Simulation summary

orthorhombic ordered In₀.₅Ga₀.₅As (Amm2, No. 38), Se_As defect (next to 1 As and 5 In), substitution level 1/24 | optB88-vdW | density of states within about 0.4 eV of the Fermi energy: 0.342 states/eV per atom
cubic CdCu₄Yb (F4̄3m, No. 216) | DFT-HSE06 (remark: doubtful) | density of states within about 0.4 eV of the Fermi energy: 0.424 states/eV per atom
L12 Rh₃Ta | DFT-r2SCAN | density of states within about 0.4 eV of the Fermi energy: 0.569 states/eV per atom
tetragonal ZnNi₆Ti (P4/mmm, No. 123) | DFT-PBEsol | density of states within about 0.4 eV of the Fermi energy: 0.947 states/eV per atom | spin polarization around the Fermi energy: -19.74 % | largest single-site spin moment (m_max): 0.194 Bohr magnetons
AlV₂C MAX phase (P6₃/mmc, No. 194) | DFT-HSE06 | density of states within about 0.4 eV of the Fermi energy: 0.392 states/eV per atom
tetragonal AlFe₅Ti₄ (P4/mmm, No. 123), neutral V_Al defect, supercell size: 40 atoms | r²SCAN+rVV10 | density of states within about 0.4 eV of the Fermi energy: 0.494 states/eV per atom | spin polarization around the Fermi energy: -16.80 % | M_tot per cell: 9.747 Bohr magnetons | largest single-site spin moment (m_max): 1.875 Bohr magnetons
tetragonal SnPt₅P (P4/mmm, No. 123), neutral V_Pt defect (12-fold site), supercell size: 28 atoms | DFT-PBEsol | density of states within about 0.4 eV of the Fermi energy: 0.337 states/eV per atom
triclinic Mo₃TiSe₇Te (P1, No. 1), Bi_Se defect (site 3 of 7), substitution level 1/14 | rVV10 | density of states within about 0.4 eV of the Fermi energy: 0.586 states/eV per atom
tetragonal GaCaBa (P4/nmm, No. 129), neutral Caᵢ defect, supercell size: 24 atoms | DFT-PBEsol | density of states within about 0.4 eV of the Fermi energy: 1.005 states/eV per atom
HfIr3 (Pm-3m) | DFT-HSE06 (remark: doubtful) | density of states within about 0.4 eV of the Fermi energy: 0.500 states/eV per atom
orthorhombic Ti₂CaO₄ (Cmcm, No. 63) | GAM | density of states within about 0.4 eV of the Fermi energy: 0.476 states/eV per atom
CrB-type YSi, Hf_Y defect, substitution level 1/16 | DFT-PBEsol | density of states within about 0.4 eV of the Fermi energy: 0.528 states/eV per atom
tetragonal SnPd₁₄Ti (P4/mmm, No. 123), neutral Ti_Pd defect (site 3 of 5), supercell size: 32 atoms | DFT-HSE06 | density of states within about 0.4 eV of the Fermi energy: 0.503 states/eV per atom
orthorhombic Pt₅Rh₆Ta (Cmmm, No. 65), Ag_Pt defect (site 2 of 3), substitution level 1/15 | DFT-HSE06 | density of states within about 0.4 eV of the Fermi energy: 0.742 states/eV per atom
trigonal Hf₂ScB₆ (P3̄1m, No. 162), neutral Sc_Hf defect, supercell size: 27 atoms | DFT (LDA) (remark: doubtful) | density of states within about 0.4 eV of the Fermi energy: 0.211 states/eV per atom
A15 Ta3Au (Pm-3n), Sc substituting for Ta, 8.33% Sc | DFT-r2SCAN | density of states within about 0.4 eV of the Fermi energy: 0.924 states/eV per atom
Co2AlGe (Fm-3m), Ga substituting for Al, 1 in 8 | DFT-HSE06 | density of states within about 0.4 eV of the Fermi energy: 0.228 states/eV per atom | spin polarization around the Fermi energy: 4.49 % | M_tot per cell: 13.22 Bohr magnetons | largest single-site spin moment (m_max): 1.027 Bohr magnetons
Ge7Si5C2 (R3m), P substituting for Ge (site 7 of 7), 14.3% P | DFT-PBEsol | density of states within about 0.4 eV of the Fermi energy: 0.152 states/eV per atom
monoclinic Ti₂Se₃ (P2₁/m, No. 11), neutral Tiᵢ defect, supercell size: 30 atoms | DFT-r2SCAN | density of states within about 0.4 eV of the Fermi energy: 0.722 states/eV per atom
cubic Fe₃Si (Fm3̄m, No. 225) | mBEEF | density of states within about 0.4 eV of the Fermi energy: 0.733 states/eV per atom | spin polarization around the Fermi energy: -16.25 % | largest single-site spin moment (m_max): 2.630 Bohr magnetons; vs experiment: ordered moment = 2.15 μB (Cu2MnAl type, for Fe, Fe II site)
tetragonal Mo₆WTa (P4/mmm, No. 123), neutral Ta_Mo defect (site 3 of 3), supercell size: 32 atoms | DFT-PBEsol | density of states within about 0.4 eV of the Fermi energy: 0.483 states/eV per atom
LaPt2SnP (Cmme) | mBEEF (remark: doubtful: the average over energy may be far from the value at the Fermi level itself, and can even change the other way) | density of states within about 0.4 eV of the Fermi energy: 0.467 states/eV per atom
cubic Ag₅Y (F4̄3m, No. 216) | DFT-HSE06 | density of states within about 0.4 eV of the Fermi energy: 0.440 states/eV per atom
monoclinic Sn₄AgAuNi₂ (C2/m, No. 12) | DFT-HSE06 | density of states within about 0.4 eV of the Fermi energy: 0.321 states/eV per atom